DFT results

According to DFT (PBEsol), orthorhombic Ti$_3$NiAl$_6$ [Amm2, #38] (remark: doubtful: the cell and its end members may not have kept one structure) has an enthalpy of mixing ΔH$_{mix}$ from the I4/mmm end members Ti$_2$Al$_3$ and Ni$_2$Al$_3$ of 56.72 meV/atom.